Calculated properties

[DFT (PBEsol)] OsRu3Se8 (R-3): formation energy per atom = -0.43 eV/atom
[PET-MAD-S 1.6 (machine-learned potential)] GaAl2BN4 (I-42m): formation energy per atom = -1.16 eV/atom
[r²SCAN+D3(BJ)-ATM] copper aluminate spinel (remark: doubtful: the cell's symmetry or starting geometry may have kept it from a lower structure): formation energy per atom = -2.52 eV/atom [measured: formation enthalpy = -1823 kJ/mol (298 K)]
[r²SCAN+rVV10] Ba2ZnO3 (Immm): formation energy per atom = -2.40 eV/atom